Calculated properties

wurtzite AlN, aluminum–nitrogen divacancy (Vac_Al–Vac_N), charge +1, spin 1/2, about C1 symmetry, nucleus: N with 4 Al at 1.88 to 1.90 Å, 2.91 Å from the atom with the most spin, the higher in isotropic coupling's size of 2 such by r²SCAN on HSE06 geometries → quadrupole coupling eQVzz/h of ¹⁴N 0.08 MHz, net spin on the atom (in its Voronoi cell) 0.034 electrons
zinc blende BN, B vacancy defect (Vac_B), charge 0, spin 3/2, about Td symmetry, nucleus: N with 3 B at 1.52 Å, with the most spin, mean of 4 alike by r²SCAN on HSE06 geometries → quadrupole coupling eQVzz/h of ¹⁴N 1.99 MHz, net spin on the atom (in its Voronoi cell) 0.591 electrons